Simulation summary

With hybrid DFT (HSE06), we obtain for a (010) slab of Hf3Pt2PdZnIn2 (~13 Å slab cut parallel to {10-10} of the hexagonal parent structure, with Tl occupying the outermost In sites) a computed VBM–CBM gap of 0.00 eV.
With r2SCAN+SOC, we obtain for the (001) surface of Sr2NbN3 (space group C2/c) (6.2 Å film) a computed VBM–CBM gap of 1.91 eV.
Calculations on Ra substituting for La (6-fold site) in La3AgO6 (space group P2/m) (1 in 12) with DFT (r2SCAN) yield a substitution energy of 5.29 eV.
Calculations on a (10-10) slab of Ti6CuTe2 (around 12 Å in thickness, indices relative to the ordered structure's axes, outermost Ti exchanged for Hf) with PBEsol+DMFT yield a computed VBM–CBM gap of 0.00 eV.
Calculations on an In-on-Sb substitution (InSb) in Y5Sb3 (space group #193) (on 1 of 12 sublattice sites) with DFT-PBEsol yield an electronic DOS in a window of about ±0.4 eV centered on the Fermi energy of 0.789 states/eV per atom.
With DFT (r2SCAN), we obtain for a vanadium-on-Ti substitution (next to 5 C and 1 N) in TiHfCN (space group #99) (on 1 of 12 sublattice sites) a substitution energy of 1.42 eV.
Calculations on ordered In0.5Ga0.25Al0.25Sb (space group #115) with hybrid DFT (HSE06) yield a computed maximum bandgap in the neighbourhood of the Fermi energy of 0.703 eV and a computed E_LUMO − E_HOMO of 0.703 eV.
Calculations on BeHgS2 (space group #160) with r2SCAN+D4 yield a computed minimum direct energy gap of 1.210 eV.
Calculations on a Sb-on-vanadium substitution (Sb_V) in α-Cu3V2O8 (on 1 of 4 sublattice sites) with DFT (r2SCAN) (remark: doubtful) yield a net spin magnetization integrated over the cell of 6 μ_B.
Calculations on Nb2WCN2 (space group #187) with PBEsol+DMFT yield a long-time d-shell moment in the paramagnet (maximum over sites) of 0.088 μ_B and a highest instantaneous on-site magnetic moment of the d electrons of 1.624 μ_B.
With DFT (r2SCAN), we obtain for a Mo-on-I substitution (MoI) (site 1 of 2) in RbAuI4O12 (space group #5) (on 1 of 8 sublattice sites) a net spin magnetization integrated over the cell of 1.001 μ_B and a max. atomic spin moment ms of 0.434 μ_B.
With DFT (r2SCAN), we obtain for an Al-on-Ge substitution (AlGe) (site 1 of 11) in ordered Sn0.125Ge0.6875Si0.1875 (space group #6) (9.09% Al substitution) a computed E_LUMO − E_HOMO of 0.000 eV.